Calculated properties

RPBE predicts that diffusion of the pair of substitutional P and a vacancy on Ru sites along the Σ9 (221)[1-10] symmetric tilt grain boundary in CsCl-type RuAl (remark: not checked against measurements; the defect's lowest form includes an antisite, and might come apart) has an E_segr vs the same defect in bulk RuAl (<0 = bound) of -2.49 eV.